## orthorhombic Hf0.5Zr0.5O2(100) on amorphous SiO2, Hf atom (bonded to 1 H at 1.96 Å and 6 O at 1.97 to 2.80 Å; bonded to the added H; 1.3 Å into the orthorhombic Hf0.5Zr0.5O2 from the interface) at an O vacancy with added 2 H (charge 0; 0.3 Å into the amorphous SiO2 from the interface) in a stack
PBEsol ΔSCF on HSE06 geometries results
remark: atoms' shifts narrowly missed their lab check; one small model of the interface; the alloy is an ordered stand-in; atoms move off their sites; the frozen core made Hf's shifts 21% too large in test molecules
Hf 4f binding energy shift with respect to the same atom without the defect: -0.18 eV
initial-state contribution to the Hf 4f core-level shift relative to the same atom without the defect: -0.07 eV
final-state contribution to the Hf 4f core-level shift relative to the same atom without the defect: -0.11 eV

## HfO2/SiO2 on Si(110), Hf atom (bonded to 7 O at 1.99 to 2.38 Å; 1.9 Å from the defect's centre; 5.1 Å into the amorphous HfO2 from the SiO2/HfO2 interface nearest the channel's lower face) at an O vacancy (charge +2; 4.8 Å into the amorphous HfO2 from the SiO2/HfO2 interface nearest the channel's upper face) in a stack
HSE06 ΔSCF results
remark: atoms' shifts narrowly missed their lab check; one small model of the interface; includes a wider rearrangement of the stack; a final state kept from drawing electrons into an empty level; the frozen core made Hf's shifts 21% too large in test molecules
Hf 4f binding energy shift relative to the average inside the defect-free amorphous HfO2: 0.67 eV

## tetragonal hafnium(IV) silicate (I4_1/amd), vacancy–H defect pair (V(O)–H(i)), charge +1, atom: Hf with 7 O at 2.02 to 2.27 Å and 1 H at 2.31 Å, 2.3 Å from the defect
HSE06 ΔSCF on r2SCAN geometries results
remark: such values missed their lab check, which had only other elements; the H fills the vacancy; the frozen core may make Hf's shifts 10 to 20% too large
ΔEB(Hf 4f) relative to the perfect crystal: 0.56 eV